| Formula | Space group | System | Method | Remark | Result |
|---|---|---|---|---|---|
| amorphous In-Zn-O with In:Zn = 1:3 | - | O atom (neighbours Zn at 1.94 Å (which has 4 O), Zn at 1.99 Å (4 O), Zn at 2.06 Å (4 O), Zn at 2.07 Å (4 O); 3.94 Å from the defect) at an O vacancy (charge 0; the missing O was bonded to 4 Zn; nearest metals Zn at 1.2 Å, Zn at 1.5 Å, Zn at 2.6 Å, Zn at 3.0 Å and Zn at 3.0 Å) | r2SCAN | not checked against measurements; a learned potential made the glass; it may ionize in a larger cell; includes a lasting rearrangement of the glass; with the core hole its sign may differ | O 1s XPS binding energy shift (initial-state approximation) referenced to the mean of all O sites in the defect-free film 0.25 eV; initial-state O 1s core-level binding energy shift relative to the same atom in the defect-free structure 0.53 eV |
| NaCl-type MgO supercell (16 f.u.) with 2 Li substituting for Mg and 2 F substituting for O | - | lowest arrangement found, stress-free, space group Fmmm, pseudocubic axes a ≤ b ≤ c, single domain at 0 K and fixed strain | r²SCAN+rVV10 with PBEsol's Born charges and ε∞ | not checked against measurements; r2SCAN+rVV10 misses the rise in permittivity seen in real (Be,Mg)O films | large-signal permittivity along a over ±1 MV/cm 9.52; dielectric polarisation induced along a by a 1 MV cm⁻¹ field 0.75 μC/cm2; stored energy density at 1 MV/cm along a 0.38 J/cm³ |
| BN | F-43m | Si on B's site next to a vacancy of N, charge +1, spin 1/2, about Cs symmetry, nucleus: Si with 3 N at 1.76 to 1.81 Å, part of the defect, 2.27 Å from the atom with the most spin | HSE06 | the isotropic part lacks core polarization | isotropic part of the ²⁹Si hyperfine tensor 72.0 MHz; ²⁹Si anisotropic hyperfine parameter b (with A∥ = a + 2b) -21.5 MHz |
| amorphous Ga-Zn oxide (Ga:Zn = 2:1) | - | Ga atom (bonded to 5 O at 1.84 to 2.30 Å), defect-free, quenched sample 8 | LAK on r²SCAN geometries | such values missed their lab check; a learned potential made the glass | ⁷¹Ga C_Q -14.6 MHz |
| hexagonal aluminum nitride (AlN) | P6_3mc | cleavage along a (10-10) plane doped with Bi at N sites, wurtzite (B4), planar density of Bi: 1.62 at./nm² (1 per 4 planar primitive cells), electrically neutral cell, cut through the 1.79 Å interlayer gap, termination: Al and N on both sides, Bi in the crystal, pre-cleavage | r2SCAN | - | net Bader charge of bismuth -2.05 e; shortest Bi-Al interatomic distance 2.401 angstrom; length increase ΔL perpendicular to the sheet 0.23 angstrom |
| a-InGaZnO4 | - | Ga atom (bonded to 4 O; to 5 O without the defect; 2.50 Å from the defect) at interstitial H (charge +1; as a hydroxyl; nearest metals Ga at 2.5 Å, Ga at 2.5 Å, In at 2.8 Å, In at 2.8 Å and Ga at 3.2 Å) | r2SCAN | such values missed their lab check; a learned potential made the glass; includes a lasting rearrangement of the glass | ⁷¹Ga C_Q -14.9 MHz; EFG asymmetry parameter η 0.81 |
| cubic S3SeZn4 | P-43m | Ta_i, ordered alloy | HSE06 | a lower state may be missing; this method missed its lab check on levels | spectral width of the emission at room temperature (h⁺ capture, initial q = +1) 0.50 eV |
| F-43m phase of BP with Si-for-B substitution at 6.25% of the B positions (doping level 2.7×10²¹ cm⁻³) | - | regularly spaced neutral dopants, constrained to the pristine r2SCAN cell, no SO coupling | TASK on r²SCAN geometries | not checked against measurements | v_doped/v_undoped (band velocity at the Fermi surface, supercell folding corrected) 0.99; unfolded spectral weight at the Fermi level 98 %; Si-projected weight of the band at EF 5.4 %; band weight on replaced host atom (undoped, at FS) 2.3 % |
| clean β-Ga2O3 (010) surface | - | ordered monolayer of the sulfonic acid C8H18O3S (R-SO3H → RSO3* + H*, R = octyl, H* on a surface anion) | rev-vdW-DF2 | this kind of calculation missed its lab check | SAM packing density with the lowest energy per adsorbate (1.46 vs 2.91 vs 4.37) 1.46 molecules/nm² |
| atomic O on the Sc-terminated ScSi(010) surface | - | axes c < a < b, the most weakly bound atom of an adsorbed layer of 5.2 O atoms/nm² (3 per cell), with the others left on the surface, most stable site | rev-vdW-DF2 | - | O height above the topmost atoms of the clean surface 1.71 angstrom; nearest O–Sc separation 1.92 angstrom; r(O···O) to the closest other O in the layer 3.26 angstrom; Bader charge of the oxygen atom -1.17 e |
| pristine β-Si3N4(0001) | - | F atom (bonded to Si; the higher in binding energy of 2 such) of intact adsorbed SiF4, coverage = 0.67/nm2 | HSE06 ΔSCF on r²SCAN+rVV10 geometries | not checked against measurements; the surface is metastable, as it has a lower form; partly dissociated, with a bond stretched by over 18%; at best metastable, as a reacted form is lower | chemical shift ΔEb of the fluorine 1s binding energy relative to fluorine bonded to silicon in SiF4 vapour -1.23 eV |
| baddeleyite-type HfO2 | - | Sr_Hf–Li_i complex, overall spin moment 1 μB when the defect charge is 0, 0 μB when it is -1, metastable arrangement when it is -1 | DD-r²SCAN | one charge is never the lowest (negative U) | mass-weighted displacement ΔQ between charge states 0 and -1 4.60 amu^½ Å; max. atomic displacement, 0/-1 0.34 angstrom |
| an O vacancy with added H near the interface of amorphous HfO2 on amorphous Al2O3 | - | 1.9 Å into the amorphous HfO2 from interface 1 | TASK | one site in one model; a metastable level in HSE06; the passivant doesn't stay bonded at the defect; a nearby site is lower; a lower state of another sort isn't counted; includes a wider rearrangement of the stack; its depth differs with its charge; the same calculation in HSE06 missed its lab check | +3/+2 trap level above the valence band edge of amorphous HfO2 4.42 eV |
| gas-phase dissociation GeH2(NMe2)⁺ → GeH2 + NMe2⁺ (rearranged) | - | - | ωB97M-V//ωB97X-D3(BJ) | not checked against measurements | E_diss at 0 K 1.31 eV |
| gaseous Cr(CO)5(N2) | - | name: pentacarbonyl(dinitrogen)chromium | ωB97M-V without VV10//ωB97X-D3(BJ) | not checked against measurements | mean static electronic polarizability ⟨α⟩ 18.7 Å^3 |
| hydroxylated bixbyite In2O3(111), with 3.4 bridging OH per nm² | - | C atom (in C5H7O2; bonded to H and 2 C) of reacted acetylacetone (enol) (split into C5H7O2 (on In) and H (on O)), coverage 0.56 per nm² | r²SCAN ΔSCF on r²SCAN+rVV10 geometries | not checked against measurements; other products may be lower | C 1s binding energy shift relative to C bonded to H and 2 C in gas-phase acetylacetone -1.47 eV; initial-state part of the C 1s shift (relative to C bonded to H and 2 C in gaseous Hacac) -0.22 eV; final-state (screening) part of the C 1s shift (relative to C bonded to H and 2 C in gaseous Hacac) -1.25 eV |
| 4H-SiC(0001) slab whose top Si atoms each carry one OH | - | ordered monolayer of the aminosilane C15H35NOSi (O-H* + R-SiMe2(NMe2) → O-SiMe2R* + HNMe2, R = 11-hydroxyundecyl), coverage 3.05 molecules nm⁻², 1 per surface cell | optB88-vdW on rev-vdW-DF2 geometries | this kind of calculation missed its lab check; on the hexagonally stacked one of this polytype's two terraces; such changes were mostly too negative; the uncoated slab has two close forms, which differ in work function | vacuum level shift ΔE_vac on coating, excluding band bending -0.31 eV |
| Pca2₁ ZrO2:N (3.12% anion-site substitution, 1.56% of O sites vacant for charge compensation) | - | epitaxially constrained to the polar phase's 0% biaxially strained (001) plane, in its own most stable orientation, Zr32O61N2 cell | HSE06 on r²SCAN+rVV10 geometries | not checked against measurements | ΔE vs. polar Pca21 film 0.0 meV per formula unit |
| adsorbate-free Co (0001) facet | - | surface Co atom (bonded to 9 Co, and to In of the adsorbate; level with the adsorbate-free surface's top heavy atom; one of 2 alike) beside the adsorbed product of the step InMe3 → InMe2* + Me*, coverage = 1.19/nm2 | r²SCAN ΔSCF on r²SCAN+rVV10 geometries | its lab check passed, but had no case like this; the product may have lower forms; about the mean of a spin-split line | XPS chemical shift of Co 2p3/2 from the substrate component -0.05 eV; Co 2p3/2 CLS in the initial-state approximation, relative to the substrate peak -0.12 eV; final-state contribution to the Co 2p3/2 core-level shift relative to the substrate peak 0.07 eV |
| amorphous SiO2 with 2.1 OSiMe3 and 2.1 OH per nm² | - | etch step (*O)3Si(OH) + HF(g) + HF(g) → (*O)2SiF(OH) + *OH + HF(g) (HF breaking the Si-O back bond, with a second HF as the proton's relay), at the Si that starts bonded to O at 1.60, O at 1.61, O at 1.62 and O at 1.65 Å, whose 1.60 Å bond breaks, 1.45 nm² cell | HSE06-D3(BJ)//r²SCAN+rVV10 with a ωB97M-V cluster correction | not checked against measurements; a better way to the gas may need less; one patch of a glass that a learned potential made; one site of one small amorphous model | desorption energy E_des of the volatile product 0.39 eV |
| Ni3Sn4 | C2/m | Ni3Sn4-type structure, axes b < c < a, β = 105°, in tension along [001], other stresses relaxed | r2SCAN | - | min. phonon freq. (8.8% tensile strain, small-supercell q-points, excl. Γ acoustic modes, imaginary if < 0) 1.74 THz |
| outward hopping of atomic H at the Ru(10-10) facet | - | H adlayer of 14.4 atoms nm⁻² (10 per cell), least tightly bound atom moving from its most stable site in the top 2.15 Å back to the most stable site on the surface, others staying on the surface, no tunneling | r²SCAN+rVV10 + harmonic transition-state theory on rescaled rev-vdW-DF2 geometries and vibrations | not checked against measurements; the saddle leads to a state with another adatom moved | log10 k (k in s⁻¹) at 200 °C 8.4; log10 k (k in s⁻¹) at 300 °C 9.2; log10 k (k in s⁻¹) at 400 °C 9.8 |
| cubic aluminum antimonide (AlSb) | F-43m | Al knock-on, PKA bonded to 4 Sb, 144-atom supercell, T = 0 K, recoil about 3° off [-1-1-1] and 68° from the direction to a bonded neighbor, impact parameter 2.3 Å with the Sb atom 4.6 Å ahead | r²SCAN molecular dynamics | - | largest single-atom E_kin excluding the struck atom, following a recoil of 6.31 eV 0.5 eV; largest single-atom E_kin excluding the struck atom, following a recoil of 6.91 eV 0.2 eV; largest single-atom E_kin excluding the struck atom, following a recoil of 7.57 eV 0.8 eV; largest single-atom E_kin excluding the struck atom, following a recoil of 8.29 eV 0.6 eV; largest single-atom E_kin excluding the struck atom, following a recoil of 9.95 eV 1.1 eV; largest single-atom E_kin excluding the struck atom, following a recoil of 11.9 eV 2.1 eV |
| (Ga, Li) co-doped rutile TiO2 (1 Ti-site Ga and 1 interstitial Li in 16 f.u.) | - | most stable arrangement identified, unstressed, Cm (No. 8), ideal rutile frame with a ≤ b, mechanically clamped monodomain at 0 K | LDA | the same calculation in r2SCAN+rVV10 missed its lab check; the rutile cell can't hold a distortion that may lower it; undoped rutile TiO2 comes out much too soft | εr along c between E = −1 and +1 MV/cm 135; induced polarization along c at 1 MV/cm 11.88 μC/cm2; stored energy density at 1 MV/cm along the c axis 5.91 J/cm³ |
| Zn2SnO4 (P4122) doped with 1.5×10^21 cm^-3 Ta on Sn sites (12.5% substitution) | - | regularly spaced neutral dopants, constrained to the pristine r2SCAN cell, no SO coupling | TASK on r²SCAN geometries | the same calculation in HSE06 missed its lab check | computed Eg(doped) − Eg(undoped), taken between host-like band edges 0.129 eV |
| amorphous multicomponent oxide with In, Ga and Zn cations in a mole ratio of 1:3:2 | - | Zn atom (bonded to 5 O; 2.54 Å from the defect) at interstitial H (charge +1; as a hydroxyl; nearest metals Ga at 2.3 Å, Zn at 2.4 Å, Zn at 2.5 Å, Zn at 2.7 Å and Ga at 2.9 Å) | r2SCAN | not checked against measurements; a learned potential made the glass; includes a lasting rearrangement of the glass; without the cell's charged background, about 0.2 eV higher per unit of positive charge; with the core hole its sign may differ | Zn 1s XPS binding energy shift (initial-state approximation) referenced to the mean of all Zn sites in the defect-free film 0.05 eV; initial-state Zn 1s core-level binding energy shift relative to the same atom in the defect-free structure 0.02 eV |
| short-circuited Pt(111)/Hf0.5Zr0.5O2(111)/Pt(111) capacitor with the film in the ferroelectric Pca2_1 phase | - | 8-cation-layer film, cation-ordered, fcc Pt electrodes strained to the film's lattice, monodomain, sharp interfaces, polarization referenced to the cubic fluorite phase | RPBE on r²SCAN+rVV10 geometries | the same calculation in r2SCAN+rVV10 missed its lab check; an electrode reconstructed; includes any change in the interface's bonding | change in the interfacial barrier EC − EF on ferroelectric switching (P away from minus toward the electrode) 0.02 eV |
| amorphous multicomponent oxide with In, Ga and Zn cations in a mole ratio of 5:1:3 | - | In atom (with a share of the trapped electrons; neighbours O at 2.16, 2.24, 2.28, 2.31 and 2.34 Å; nearest metal In at 3.15 Å; 1.87 Å from the defect) at an O vacancy (charge 0; the missing O was bonded to 4 In; nearest metals In at 1.8 Å, In at 1.9 Å, In at 1.9 Å, In at 3.6 Å and In at 3.7 Å) | HSE06 ΔSCF on r²SCAN geometries | not checked against measurements; a learned potential made the glass | core-electron binding energy shift ΔCEBE of In 3d from the In mean in the defect-free film -0.15 eV |
| AlN (P63mc) at a doping level of 3.0×10²¹ cm⁻³ (6.25% substitution of N by Te) | - | regularly spaced neutral dopants, constrained to the pristine r2SCAN cell, no SO coupling | HSE06 on r²SCAN geometries | not checked against measurements; the structure may be peculiar to so small a cell | ΔE_VBM (doped minus undoped, host cores aligned) 0.530 eV; unfolded spectral weight of the valence band maximum 54 %; Te character of the VBM 33 %; valence band edge spin splitting (minority minus majority) 0.021 eV |
| SiH2Cl2* → SiH2Cl* + Cl* on Ni/Si-terminated NiSi(111) with 8.6 preadsorbed CO per nm² | - | cell cross-section 1.16 nm^2 | harmonic transition-state theory on RPBE//rev-vdW-DF2 | the surface itself rearranges; the barrier may be too high, as the path starts above the reactants' lowest state; the layer rearranges into a higher form than its reference, and a lower one may exist; the reactant is unbound in this method, so this means little | log10 kf(200 °C) in s⁻¹ -29.4; log10 kf(300 °C) in s⁻¹ -22.3; log10 kf(400 °C) in s⁻¹ -17.2 |
| amorphous In-Ga-Zn oxide (In:Ga:Zn = 3:1:1) | - | O atom (bonded to 1 In, 1 Ga and 1 Zn; 3.53 Å from the defect) at interstitial H (charge +1; as a hydroxyl; nearest metals Ga at 2.4 Å, In at 2.6 Å, Ga at 2.6 Å, In at 2.9 Å and In at 2.9 Å) | HSE06 on r²SCAN geometries | such values missed their lab check; a learned potential made the glass | electric quadrupole coupling constant C_Q of the O-17 nucleus 4.19 MHz |
| A-type La2O3 | - | Sc_La, charge -1, spin 1/2, about Cs symmetry, nucleus: La with 7 O at 2.36 to 2.87 Å, 3.8 Å from the atom with the most spin, mean of 2 alike | r²SCAN on HSE06 geometries | the cell is far too small for this state | atomic spin population (Voronoi partitioning) 0.062 electrons |